monoclinic ZrO₂, Zr-site Ru (Ru_Zr), charge 0, spin 1, about C1 symmetry, nucleus: Zr with 7 O at 2.05 to 2.26 Å, 3.17 Å from the atom with the most spin by PBEsol on HSE06 geometries (remark: not checked against measurements) → quadrupole coupling eQVzz/h of ⁹¹Zr -21.9 MHz
HfZrO4 [Pc], F on O's site next to Ta on Hf's site, polar orthorhombic phase, Hf and Zr in alternate (001) planes, charge -1, spin 1/2, on the O site with 2 Hf and 2 Zr at a mean 2.19 Å, about C1 symmetry, nucleus: Zr with 7 O at 2.04 to 2.31 Å, 3.17 Å from the atom with the most spin by PBEsol on HSE06 geometries (remark: not checked against measurements; this charge is never the stable one) → quadrupole coupling eQVzz/h of ⁹¹Zr -24.9 MHz